Simulation summary

When Fr<sub>2</sub>NaAsF<sub>6</sub> [No. 225] is calculated with DFT (r2SCAN), the average volume per atom is 18.2 Å³ per atom.

We ran r2SCAN+rVV10 on C<sub>6</sub>H<sub>14</sub>CuN<sub>4</sub>O<sub>12</sub> [No. 2] and found that its bulk/shear modulus ratio is 2.14, its longitudinal speed of sound is 4.41 km/s, its v<sub>t</sub> is 2.37 km/s, its v<sub>m</sub> is 2.64 km/s, its Θ<sub>D</sub> is 385 K and its theoretical minimum κ<sub>L</sub> is 1.2 W m⁻¹ K⁻¹.

We ran r2SCAN+U shifted to the HSE06 gap on FeIn2SnO6 [P1] and found that its long-wavelength refractive index is 2.06, its high-frequency relative permittivity is 4.24, its refractive index n (λ = 589 nm) is 2.12, its double refraction at long wavelengths is 0.045, its optical birefringence at 589 nm is 0.052 and its photon energy at which the direct absorption coefficient reaches 1 μm⁻¹ is 2.81 eV.

When C10H8CoN8O2 [P-1] is calculated with r2SCAN+rVV10, the m<sub>e</sub>* (DOS) is 3.6 mₑ, the N<sub>c</sub> at 300 K is 1.7e+20 cm^-3, the energy separation to the next conduction band of the same spin is 0.04 eV, the hole mass is 5.2 mₑ, the valence band DOS mass is 5.1 mₑ and the VB effective density of states at 300 K is 2.9e+20 cm^-3.

When ZrTaSi<sub>2</sub>As<sub>2</sub> [No. 99] is calculated with DFT (r2SCAN), the real part ε<sub>1</sub> of the complex permittivity for 633 nm light is 15 and the absorptive part ε<sub>2</sub> of the complex permittivity for 633 nm light is 13.

We ran r2SCAN+rVV10 shifted to the HSE06 gap on KBa<sub>2</sub>AcS<sub>4</sub> [No. 10] and found that its long-wavelength refractive index is 2.12, its high-frequency relative permittivity is 4.49, its refractive index n (λ = 589 nm) is 2.22, its double refraction at long wavelengths is 0.055, its optical birefringence at 589 nm is 0.071 and its photon energy at which the direct absorption coefficient reaches 1 μm⁻¹ is 3.18 eV.

We ran DFT (r2SCAN) on 193Ir Mössbauer spectroscopy of La<sub>3</sub>IrPd [No. 2] and found that its isomer shift at Ir nuclei with respect to a metallic Ir absorber is 2.98 mm/s.

When C<sub>10</sub>H<sub>15</sub>NO [No. 4] is calculated with r2SCAN+rVV10, the elastic stiffness C11 is 13.7 GPa, the elastic stiffness C12 is 11.4 GPa, the elastic stiffness C13 is 9.3 GPa, the elastic stiffness C22 is 16.4 GPa, the elastic stiffness C23 is 12.6 GPa and the elastic stiffness C33 is 28.2 GPa.

We ran r2SCAN+rVV10 on KCuTe [No. 194] and found that its elastic stiffness C11 is 95.9 GPa, its elastic stiffness C12 is 34.5 GPa, its elastic stiffness C13 is 13.7 GPa, its elastic stiffness C33 is 38.4 GPa and its elastic stiffness C44 is 16.7 GPa.

We ran DFT (r2SCAN) on Ni<sub>12</sub>GaB<sub>5</sub> [No. 71] and found that its interband part of Im ε(ω) at a photon energy of 0.5 eV is 117, its interband part of Im ε(ω) at a photon energy of 0.75 eV is 84, its interband part of Im ε(ω) at a photon energy of 1 eV is 49, its interband part of Im ε(ω) at a photon energy of 1.25 eV is 33, its interband part of Im ε(ω) at a photon energy of 1.5 eV is 28 and its interband part of Im ε(ω) at a photon energy of 2 eV is 21.

We ran r2SCAN+U shifted to the HSE06 gap on Fr<sub>2</sub>RbMnO<sub>4</sub> [No. 44] and found that its photon energy at which the direct absorption coefficient reaches 1 μm⁻¹ is 3.47 eV, its theoretical excess of the optical onset over the energy gap is 0.04 eV, its photon energy at which the direct absorption coefficient reaches 10 μm⁻¹ is 3.56 eV, its direct optical absorption coefficient α at λ = 589 nm is 0.00 per μm and its ideal PCE at 0.5 μm absorber thickness (direct transitions only) is 1.4 %.

We ran DFT (r2SCAN) on Y3Ir2In [P4/mmm] and found that its mean Bader basin volume V<sub>Bader</sub> of Y is 15.1 Å3, its mean Bader basin volume V<sub>Bader</sub> of Ir is 27.5 Å3 and its mean Bader basin volume V<sub>Bader</sub> of In is 33.3 Å3.